DFT results

crystal	system	functional	remark	result
oxygen vacancy near the a-La2O3/a-SiO2 interface	1.2 Å into the amorphous SiO2 from interface 1, total charge 0, reaction: Si-Si + H2 → Si-H + H-Si	r2SCAN + transition-state theory with a kT/h prefactor	one path at one site in one model; may include a change elsewhere in the stack; not checked against measurements	log10 of the zero-point-corrected forward rate per second (at 125 °C) -15.1; log10 of the zero-point-corrected forward rate per second (at 400 °C) -3.4; log10 of the zero-point-corrected reverse rate per second (at 125 °C) -18.1; log10 of the zero-point-corrected reverse rate per second (at 400 °C) -5.2
an O vacancy near the interface of amorphous SiO2 on β-Ga2O3(-201)	5.1 Å into the amorphous SiO2 from interface 1, total charge 0, reaction: Si-Si + H2O → Si-OH + H-Si	r2SCAN+rVV10 + transition-state theory with a kT/h prefactor	one path at one site in one model; an end point may not be fully relaxed; not checked against measurements	log10 of the zero-point-corrected forward rate per second (at 125 °C) -1.5; log10 of the zero-point-corrected forward rate per second (at 400 °C) 4.6